First-principles data

Calculations on rhombohedral RbK₂LaBr₆ in R3, no. 146 (-0.5% biaxial strain in the (0001) plane) with N12-SX yield a computed band gap of 5.88 eV. With HSE, we obtain for orthorhombic TaNb in Cmme, no. 67 a computed band gap of 0.00 eV. Calculations on rhombohedral La₂AlInO₆ in R3̄, no. 148 with M06-SX yield a computed band gap of 6.50 eV. With HSE, we obtain for tetragonal AgPN₂ in I4̄2d, no. 122 a computed band gap of 3.38 eV. With GGA-PBEsol, we obtain for tetragonal PtPd₂Li in P4/mmm, no. 123 a computed band gap of 0.00 eV. With HSE12, we obtain for cubic Fe₃PdO in Pm3̄m, no. 221 (on the lattice of Fe3PdN) a computed band gap of 0.00 eV. With r2SCANh, we obtain for orthorhombic CdHgS₂ in Pmc2₁, no. 26 (on the lattice of MgHgS2) a computed band gap of 1.38 eV. Calculations on hexagonal MoVTe₄ in P6̄m2, no. 187 with GW (G₀W₀@r2SCAN) (remark: doubtful) yield a computed band gap of 0.22 eV. With r²SCAN, we obtain for orthorhombic CuAlSiO₄ in Imma, no. 74 a computed band gap of 0.69 eV. With HSE, we obtain for BaPb2S3 in P-3m1 a computed band gap of 1.86 eV. With HSE, we obtain for orthorhombic TiCuAl₆ in Cmmm, no. 65 a computed band gap of 0.00 eV. Calculations on trigonal KHf₂N₃ in P3̄m1, no. 164 with PBE0-1/3 yield a computed band gap of 4.12 eV. Calculations on orthorhombic Cd₃Se₂Te in Imm2, no. 44 with HSE yield a computed band gap of 1.30 eV. In experiments on ZnSnP2 (chalcopyrite, I-42d), the band gap is 1.45 eV (300 K, direct, undoped). Calculations on chalcopyrite zinc tin phosphide (at 3 GPa) with DFT-LDA yield a computed band gap of 1.00 eV. With AM05, we obtain for monoclinic Zn₂GaAl in C2/m, no. 12 (at 12 GPa) a computed band gap of 0.00 eV. With HSEsol, we obtain for tetragonal Mg₆ZnO₇ in I4/mmm, no. 139 (+2.4% biaxial strain in the (110) plane) a computed band gap of 4.36 eV.